Relaxed structures from a DFT study of V on Al's site at the threading edge (a-type) dislocation in AlN (P63mc)

They can include metastable forms and reference structures, such as a clean host or a free molecule. Learned potentials proposed many of the starting structures, and made any amorphous part.

The defect in the dipole's cell (Al339N340V, charge -2, net moment 4 μB), relaxed in r2SCAN:
680
Lattice="26.4386 0 -0.0002 1.6211 26.9622 -0.0001 0 0 9.9566" pbc="T T T"
N 8.996 9.063 1.827
N 22.232 16.205 1.829
N 23.624 18.941 1.804
N 19.953 21.993 1.841
N 22.165 0.147 1.901
N 18.891 0.196 1.9
N 25.466 0.248 1.897
N 2.352 0.421 1.896
N 15.555 0.396 1.903
N 5.668 0.598 1.899
N 12.238 0.591 1.901
N 8.954 0.679 1.902
N 20.55 2.822 1.897
N 23.783 2.826 1.897
N 0.616 2.927 1.898
N 17.303 2.913 1.901
N 3.931 3.098 1.9
N 13.994 3.101 1.903
N 7.29 3.309 1.903
N 10.639 3.317 1.905
N 18.997 5.527 1.897
N 22.174 5.479 1.894
N 25.359 5.514 1.896
N 2.145 5.635 1.9
N 15.79 5.655 1.903
N 5.439 5.851 1.908
N 12.503 5.881 1.912
N 8.978 6.254 1.937
N 20.659 8.194 1.886
N 23.722 8.178 1.886
N 17.62 8.303 1.888
N 26.777 8.261 1.887
N 3.343 8.444 1.884
N 14.639 8.492 1.886
N 6.226 8.732 1.862
N 11.771 8.772 1.862
N 22.202 10.882 1.875
N 25.19 10.921 1.876
N 19.225 10.975 1.877
N 1.702 11.096 1.88
N 16.293 11.174 1.882
N 4.606 11.351 1.877
N 13.389 11.398 1.876
N 7.497 11.612 1.863
N 10.492 11.628 1.863
N 20.738 13.625 1.863
N 23.693 13.573 1.86
N 26.617 13.745 1.871
N 17.838 13.867 1.876
N 3.079 14.002 1.878
N 14.918 14.064 1.877
N 6.002 14.224 1.875
N 8.995 14.307 1.874
N 11.989 14.25 1.875
N 25.12 16.364 1.851
N 19.384 16.558 1.867
N 1.557 16.658 1.874
N 16.448 16.74 1.873
N 4.492 16.865 1.878
N 13.498 16.904 1.877
N 7.484 16.976 1.879
N 10.5 16.988 1.879
N 21.053 19.232 1.866
N 26.393 19.303 1.862
N 18.064 19.401 1.867
N 2.897 19.5 1.875
N 5.918 19.624 1.882
N 15.075 19.556 1.876
N 8.978 19.677 1.884
N 12.039 19.654 1.883
N 24.109 21.78 1.875
N 27.411 22.04 1.882
N 4.187 22.209 1.887
N 16.815 22.158 1.883
N 7.368 22.312 1.889
N 10.527 22.339 1.89
N 13.673 22.285 1.888
N 22.137 24.405 1.909
N 25.509 24.515 1.895
N 2.41 24.716 1.892
N 18.719 24.669 1.908
N 5.697 24.882 1.893
N 15.414 24.855 1.894
N 8.943 24.977 1.895
N 12.169 24.969 1.895
Al 22.227 17.935 2.442
Al 22.735 20.475 2.439
Al 25.865 21.042 2.449
Al 18.382 21.192 2.438
Al 22.161 1.95 2.476
Al 18.913 1.996 2.476
Al 25.433 2.042 2.476
Al 2.303 2.209 2.478
Al 15.615 2.181 2.48
Al 5.64 2.396 2.479
Al 12.288 2.389 2.48
Al 8.966 2.488 2.479
Al 20.573 4.617 2.479
Al 23.77 4.621 2.479
Al 0.555 4.717 2.481
Al 17.369 4.708 2.482
Al 3.828 4.882 2.484
Al 14.109 4.886 2.486
Al 7.185 5.093 2.506
Al 10.75 5.106 2.504
Al 19.105 7.324 2.483
Al 22.184 7.274 2.482
Al 25.274 7.309 2.483
Al 1.908 7.425 2.487
Al 16.058 7.449 2.487
Al 4.913 7.615 2.49
Al 13.075 7.644 2.49
Al 7.751 7.92 2.494
Al 10.262 7.949 2.5
Al 20.688 9.989 2.48
Al 23.705 9.97 2.48
Al 17.701 10.104 2.482
Al 26.713 10.055 2.482
Al 3.235 10.241 2.483
Al 14.765 10.296 2.482
Al 6.138 10.51 2.48
Al 11.866 10.546 2.48
Al 9 10.761 2.479
Al 22.201 12.667 2.473
Al 25.193 12.705 2.476
Al 19.229 12.769 2.476
Al 1.696 12.891 2.478
Al 16.32 12.984 2.477
Al 4.604 13.142 2.48
Al 13.404 13.19 2.479
Al 7.518 13.364 2.483
Al 10.482 13.38 2.483
Al 23.705 15.34 2.465
Al 20.721 15.405 2.466
Al 26.627 15.532 2.472
Al 17.863 15.686 2.471
Al 3.08 15.798 2.478
Al 14.935 15.865 2.476
Al 6.014 16 2.482
Al 11.985 16.028 2.481
Al 8.997 16.079 2.482
Al 25.082 18.137 2.457
Al 19.505 18.404 2.465
Al 1.478 18.457 2.472
Al 16.54 18.545 2.47
Al 4.437 18.652 2.477
Al 13.542 18.694 2.475
Al 7.461 18.758 2.479
Al 10.508 18.771 2.479
Al 2.629 21.273 2.464
Al 15.226 21.344 2.467
Al 5.805 21.407 2.472
Al 12.094 21.441 2.474
Al 8.957 21.463 2.475
Al 23.852 23.572 2.458
Al 20.344 23.656 2.466
Al 27.227 23.814 2.463
Al 17.027 23.927 2.464
Al 4.089 23.991 2.469
Al 7.34 24.1 2.473
Al 10.557 24.128 2.474
Al 13.773 24.07 2.471
Al 22.136 26.232 2.47
Al 25.45 26.314 2.469
Al 18.803 26.437 2.474
Al 2.344 26.5 2.472
Al 15.485 26.639 2.475
Al 5.663 26.672 2.474
Al 8.947 26.773 2.475
Al 12.204 26.764 2.475
N 7.717 7.838 4.348
N 10.29 7.853 4.35
N 9.001 10.731 4.336
N 23.709 15.316 4.339
N 20.703 15.362 4.342
N 22.182 17.913 4.305
N 25.088 18.106 4.325
N 19.457 18.328 4.35
N 22.846 20.551 4.326
N 18.91 2.025 4.389
N 22.164 1.975 4.388
N 25.439 2.071 4.386
N 2.308 2.241 4.387
N 15.612 2.212 4.391
N 5.645 2.426 4.393
N 12.28 2.42 4.395
N 8.965 2.514 4.394
N 20.576 4.632 4.384
N 23.771 4.637 4.384
N 0.554 4.737 4.385
N 17.371 4.725 4.387
N 3.826 4.906 4.39
N 14.111 4.908 4.393
N 7.203 5.13 4.397
N 10.732 5.139 4.4
N 19.11 7.319 4.376
N 22.186 7.274 4.375
N 25.272 7.308 4.375
N 1.896 7.419 4.374
N 16.072 7.437 4.375
N 4.884 7.592 4.368
N 13.106 7.617 4.37
N 20.685 9.973 4.368
N 23.708 9.958 4.368
N 26.721 10.04 4.369
N 17.694 10.082 4.37
N 3.243 10.221 4.37
N 14.759 10.271 4.371
N 6.143 10.482 4.361
N 11.861 10.514 4.36
N 22.2 12.644 4.357
N 19.212 12.738 4.361
N 25.205 12.685 4.36
N 1.715 12.867 4.367
N 16.303 12.953 4.368
N 4.621 13.118 4.367
N 13.387 13.164 4.367
N 7.527 13.343 4.358
N 10.474 13.357 4.358
N 26.644 15.506 4.356
N 17.841 15.644 4.362
N 3.096 15.775 4.367
N 14.916 15.838 4.367
N 6.024 15.982 4.367
N 11.972 16.009 4.366
N 8.996 16.065 4.366
N 1.483 18.434 4.361
N 16.514 18.52 4.363
N 4.441 18.64 4.37
N 13.526 18.68 4.37
N 7.461 18.751 4.372
N 10.5 18.764 4.372
N 25.899 21.056 4.375
N 18.295 21.187 4.353
N 2.638 21.279 4.378
N 15.201 21.345 4.373
N 5.806 21.414 4.379
N 12.084 21.445 4.378
N 8.954 21.469 4.379
N 23.87 23.612 4.385
N 20.363 23.687 4.395
N 27.237 23.846 4.38
N 4.094 24.016 4.382
N 17.01 23.964 4.382
N 7.341 24.119 4.383
N 10.553 24.145 4.383
N 13.763 24.092 4.383
N 22.134 26.264 4.392
N 25.458 26.351 4.386
N 2.351 26.536 4.384
N 18.803 26.47 4.389
N 5.668 26.702 4.387
N 15.475 26.675 4.389
N 8.948 26.798 4.388
N 12.198 26.79 4.389
Al 5.428 5.859 4.945
Al 12.523 5.884 4.945
Al 8.992 6.309 4.866
Al 8.998 9.005 4.949
Al 22.212 16.223 4.946
Al 23.557 18.931 4.928
Al 21.017 19.288 4.945
Al 18.086 19.401 4.95
Al 24.112 21.774 4.939
Al 18.883 0.205 4.964
Al 22.155 0.156 4.959
Al 25.461 0.269 4.961
Al 2.35 0.448 4.963
Al 15.566 0.404 4.966
Al 5.671 0.619 4.964
Al 12.245 0.606 4.965
Al 8.959 0.694 4.963
Al 20.547 2.831 4.965
Al 23.78 2.839 4.963
Al 0.613 2.949 4.963
Al 17.304 2.925 4.965
Al 3.93 3.122 4.963
Al 14.001 3.115 4.964
Al 7.292 3.334 4.957
Al 10.644 3.336 4.958
Al 19.001 5.532 4.965
Al 22.172 5.486 4.965
Al 25.354 5.524 4.964
Al 2.134 5.646 4.961
Al 15.804 5.66 4.961
Al 20.659 8.192 4.968
Al 23.719 8.178 4.968
Al 17.625 8.295 4.969
Al 26.773 8.258 4.969
Al 3.337 8.432 4.97
Al 14.648 8.475 4.97
Al 6.229 8.7 4.961
Al 11.77 8.734 4.962
Al 22.199 10.878 4.967
Al 25.193 10.916 4.968
Al 19.218 10.966 4.968
Al 1.709 11.083 4.969
Al 16.287 11.159 4.967
Al 4.617 11.332 4.968
Al 13.382 11.378 4.968
Al 7.511 11.585 4.967
Al 10.485 11.601 4.968
Al 20.728 13.618 4.963
Al 23.691 13.573 4.963
Al 26.624 13.735 4.965
Al 17.829 13.854 4.961
Al 3.092 13.984 4.967
Al 14.911 14.05 4.966
Al 6.016 14.206 4.969
Al 11.982 14.234 4.969
Al 8.998 14.294 4.969
Al 25.111 16.36 4.956
Al 19.379 16.55 4.95
Al 1.557 16.642 4.963
Al 16.451 16.733 4.962
Al 4.496 16.851 4.969
Al 13.498 16.893 4.968
Al 7.487 16.967 4.97
Al 10.501 16.98 4.97
Al 26.351 19.283 4.958
Al 2.877 19.49 4.968
Al 5.912 19.621 4.97
Al 15.087 19.551 4.967
Al 8.978 19.676 4.97
Al 12.045 19.65 4.969
Al 27.402 22.05 4.958
Al 4.18 22.22 4.965
Al 16.828 22.163 4.963
Al 7.368 22.321 4.967
Al 10.533 22.345 4.968
Al 13.686 22.289 4.967
Al 22.114 24.404 4.955
Al 25.495 24.533 4.956
Al 2.402 24.74 4.961
Al 18.736 24.65 4.967
Al 5.695 24.902 4.964
Al 15.428 24.867 4.966
Al 8.947 24.992 4.965
Al 12.178 24.98 4.965
Al 19.951 21.895 5.055
N 6.226 8.732 6.84
N 11.772 8.772 6.84
N 8.996 9.063 6.805
N 7.498 11.612 6.842
N 10.492 11.628 6.841
N 20.738 13.625 6.841
N 23.693 13.573 6.838
N 26.617 13.745 6.85
N 22.233 16.203 6.805
N 25.121 16.364 6.83
N 19.385 16.561 6.845
N 16.448 16.741 6.849
N 23.626 18.941 6.787
N 26.393 19.302 6.84
N 18.064 19.401 6.829
N 22.165 0.146 6.875
N 18.89 0.195 6.882
N 25.466 0.248 6.875
N 2.352 0.421 6.875
N 15.553 0.399 6.879
N 5.668 0.598 6.877
N 12.237 0.592 6.879
N 8.954 0.679 6.88
N 20.55 2.822 6.876
N 23.783 2.826 6.875
N 0.616 2.927 6.876
N 17.303 2.913 6.879
N 3.931 3.098 6.878
N 13.994 3.101 6.881
N 7.29 3.309 6.881
N 10.639 3.317 6.884
N 18.997 5.527 6.875
N 22.173 5.479 6.873
N 25.359 5.514 6.874
N 2.145 5.635 6.879
N 15.79 5.655 6.881
N 5.439 5.851 6.887
N 12.502 5.881 6.89
N 8.978 6.254 6.915
N 20.659 8.194 6.864
N 23.722 8.178 6.864
N 17.621 8.303 6.866
N 26.777 8.261 6.865
N 3.343 8.444 6.863
N 14.639 8.492 6.864
N 22.202 10.882 6.853
N 25.19 10.921 6.854
N 19.225 10.975 6.856
N 1.702 11.096 6.858
N 16.293 11.175 6.86
N 4.606 11.351 6.855
N 13.389 11.399 6.854
N 17.839 13.868 6.854
N 3.079 14.002 6.857
N 14.918 14.065 6.855
N 6.002 14.224 6.854
N 8.995 14.307 6.852
N 11.989 14.25 6.853
N 1.557 16.658 6.852
N 4.492 16.865 6.856
N 13.498 16.904 6.856
N 7.484 16.976 6.858
N 10.5 16.988 6.857
N 21.061 19.239 6.856
N 2.897 19.5 6.854
N 5.918 19.624 6.86
N 15.075 19.557 6.857
N 8.978 19.677 6.862
N 12.039 19.654 6.861
N 24.103 21.777 6.859
N 19.932 22.006 6.896
N 27.41 22.039 6.862
N 4.187 22.209 6.866
N 16.81 22.159 6.854
N 7.368 22.312 6.868
N 10.527 22.339 6.868
N 13.672 22.285 6.865
N 22.139 24.405 6.873
N 25.508 24.514 6.873
N 2.41 24.716 6.87
N 18.706 24.68 6.87
N 5.696 24.882 6.872
N 15.412 24.856 6.873
N 8.943 24.977 6.873
N 12.169 24.969 6.874
Al 23.705 15.339 7.442
Al 20.721 15.406 7.443
Al 17.864 15.687 7.447
Al 22.229 17.931 7.415
Al 25.083 18.137 7.436
Al 19.506 18.409 7.436
Al 16.543 18.545 7.447
Al 22.716 20.469 7.418
Al 25.86 21.041 7.428
Al 18.366 21.18 7.446
Al 2.628 21.273 7.443
Al 23.848 23.573 7.435
Al 20.336 23.689 7.449
Al 27.226 23.814 7.442
Al 17.027 23.926 7.445
Al 4.089 23.991 7.448
Al 22.138 26.231 7.448
Al 25.45 26.314 7.447
Al 22.162 1.95 7.453
Al 18.913 1.997 7.456
Al 25.433 2.042 7.454
Al 2.303 2.209 7.456
Al 15.614 2.183 7.459
Al 5.64 2.396 7.457
Al 12.287 2.389 7.458
Al 8.966 2.489 7.457
Al 20.573 4.617 7.458
Al 23.77 4.621 7.457
Al 0.555 4.717 7.459
Al 17.369 4.708 7.46
Al 3.828 4.882 7.462
Al 14.108 4.887 7.464
Al 7.185 5.093 7.484
Al 10.75 5.106 7.482
Al 19.105 7.324 7.462
Al 22.184 7.274 7.46
Al 25.274 7.309 7.461
Al 1.908 7.425 7.465
Al 16.058 7.449 7.465
Al 4.913 7.615 7.468
Al 13.075 7.644 7.468
Al 7.751 7.92 7.472
Al 10.262 7.949 7.478
Al 20.688 9.989 7.458
Al 23.705 9.97 7.458
Al 17.701 10.104 7.46
Al 26.713 10.054 7.461
Al 3.235 10.241 7.461
Al 14.765 10.296 7.46
Al 6.138 10.51 7.458
Al 11.866 10.546 7.458
Al 9 10.761 7.457
Al 22.201 12.667 7.451
Al 25.193 12.704 7.454
Al 19.229 12.77 7.453
Al 1.696 12.891 7.457
Al 16.321 12.985 7.455
Al 4.604 13.142 7.458
Al 13.404 13.19 7.457
Al 7.518 13.364 7.461
Al 10.482 13.38 7.461
Al 26.627 15.532 7.45
Al 3.08 15.798 7.456
Al 14.936 15.865 7.454
Al 6.014 16 7.46
Al 11.985 16.028 7.459
Al 8.997 16.079 7.461
Al 1.478 18.457 7.45
Al 4.437 18.652 7.456
Al 13.542 18.694 7.455
Al 7.461 18.758 7.457
Al 10.508 18.771 7.457
Al 15.225 21.345 7.451
Al 5.805 21.407 7.45
Al 12.094 21.441 7.453
Al 8.957 21.463 7.454
Al 7.34 24.1 7.452
Al 10.557 24.128 7.453
Al 13.772 24.07 7.451
Al 18.798 26.439 7.46
Al 2.343 26.5 7.45
Al 15.485 26.64 7.454
Al 5.662 26.672 7.452
Al 8.947 26.773 7.453
Al 12.204 26.764 7.454
N 4.884 7.592 9.346
N 13.106 7.617 9.348
N 7.717 7.838 9.326
N 10.29 7.853 9.328
N 20.685 9.973 9.346
N 23.709 9.958 9.346
N 26.721 10.04 9.347
N 17.693 10.081 9.348
N 3.243 10.221 9.348
N 14.758 10.27 9.349
N 6.143 10.482 9.339
N 11.861 10.513 9.339
N 9.001 10.731 9.314
N 22.201 12.643 9.335
N 19.212 12.736 9.339
N 25.206 12.684 9.338
N 1.715 12.868 9.345
N 16.301 12.951 9.346
N 4.621 13.118 9.346
N 13.386 13.162 9.345
N 7.527 13.343 9.337
N 10.474 13.357 9.336
N 23.711 15.313 9.317
N 20.703 15.358 9.32
N 26.644 15.508 9.334
N 17.837 15.636 9.339
N 3.096 15.775 9.345
N 14.911 15.832 9.344
N 6.024 15.983 9.345
N 11.971 16.009 9.345
N 8.995 16.065 9.344
N 22.19 17.899 9.279
N 25.084 18.109 9.304
N 19.448 18.31 9.325
N 1.481 18.435 9.34
N 16.503 18.502 9.341
N 4.44 18.64 9.348
N 13.524 18.68 9.349
N 22.807 20.557 9.312
N 18.229 21.116 9.32
N 20.4 23.837 9.344
N 18.91 2.029 9.368
N 22.17 1.984 9.365
N 25.44 2.073 9.364
N 2.308 2.241 9.365
N 15.609 2.215 9.37
N 5.645 2.426 9.371
N 12.279 2.42 9.374
N 8.965 2.514 9.373
N 20.576 4.633 9.363
N 23.773 4.639 9.361
N 0.555 4.737 9.363
N 17.371 4.725 9.366
N 3.826 4.906 9.368
N 14.11 4.909 9.371
N 7.203 5.13 9.375
N 10.732 5.139 9.379
N 19.11 7.319 9.354
N 22.186 7.274 9.354
N 25.272 7.309 9.353
N 1.896 7.419 9.352
N 16.071 7.437 9.354
N 7.46 18.751 9.351
N 10.499 18.764 9.351
N 25.888 21.055 9.353
N 2.635 21.279 9.356
N 15.193 21.347 9.355
N 5.805 21.414 9.357
N 12.081 21.445 9.356
N 8.952 21.469 9.357
N 23.87 23.62 9.363
N 27.236 23.847 9.359
N 4.093 24.016 9.36
N 17.016 23.96 9.362
N 7.341 24.119 9.361
N 10.553 24.145 9.362
N 13.762 24.092 9.362
N 22.155 26.294 9.37
N 25.462 26.354 9.364
N 2.352 26.537 9.363
N 18.793 26.48 9.373
N 5.668 26.702 9.365
N 15.474 26.675 9.368
N 8.948 26.798 9.366
N 12.198 26.79 9.367
Al 8.992 6.309 9.845
Al 18.884 0.204 9.937
Al 22.164 0.169 9.939
Al 25.463 0.271 9.939
Al 2.35 0.448 9.942
Al 15.563 0.406 9.945
Al 5.671 0.619 9.942
Al 12.245 0.605 9.943
Al 8.959 0.694 9.942
Al 20.548 2.832 9.942
Al 23.783 2.843 9.942
Al 0.614 2.949 9.942
Al 17.303 2.925 9.942
Al 3.93 3.122 9.941
Al 14 3.116 9.942
Al 7.292 3.334 9.935
Al 10.644 3.336 9.936
Al 19.001 5.532 9.943
Al 22.173 5.486 9.943
Al 25.355 5.525 9.942
Al 2.135 5.647 9.939
Al 15.804 5.66 9.939
Al 5.428 5.859 9.923
Al 12.523 5.884 9.923
Al 20.659 8.192 9.946
Al 23.72 8.178 9.946
Al 17.625 8.294 9.947
Al 26.773 8.258 9.947
Al 3.337 8.432 9.948
Al 14.648 8.475 9.948
Al 6.229 8.7 9.94
Al 11.769 8.734 9.94
Al 8.998 9.005 9.927
Al 22.199 10.877 9.945
Al 25.193 10.915 9.947
Al 19.218 10.964 9.946
Al 1.709 11.084 9.947
Al 16.286 11.157 9.945
Al 4.617 11.332 9.946
Al 13.381 11.377 9.946
Al 7.511 11.585 9.946
Al 10.484 11.601 9.946
Al 20.727 13.615 9.941
Al 23.692 13.57 9.942
Al 26.624 13.735 9.943
Al 17.828 13.849 9.94
Al 3.092 13.984 9.945
Al 14.909 14.046 9.945
Al 6.016 14.206 9.948
Al 11.981 14.234 9.947
Al 8.997 14.294 9.947
Al 22.213 16.214 9.927
Al 25.11 16.361 9.934
Al 19.374 16.535 9.93
Al 1.556 16.643 9.941
Al 16.445 16.723 9.94
Al 4.496 16.851 9.948
Al 13.497 16.893 9.946
Al 7.487 16.967 9.949
Al 10.501 16.98 9.948
Al 23.553 18.935 9.904
Al 21.01 19.228 9.922
Al 26.348 19.284 9.937
Al 18.072 19.376 9.936
Al 2.876 19.49 9.946
Al 5.911 19.621 9.949
Al 15.087 19.55 9.942
Al 8.978 19.676 9.948
Al 12.044 19.651 9.947
Al 24.098 21.779 9.914
V 20.044 21.888 9.925
Al 27.397 22.05 9.935
Al 4.179 22.22 9.943
Al 16.84 22.152 9.943
Al 7.367 22.321 9.945
Al 10.532 22.345 9.946
Al 13.683 22.289 9.945
Al 22.125 24.442 9.934
Al 25.496 24.536 9.934
Al 18.752 24.647 9.95
Al 2.401 24.739 9.94
Al 5.695 24.902 9.943
Al 15.432 24.863 9.941
Al 8.947 24.992 9.944
Al 12.178 24.981 9.943
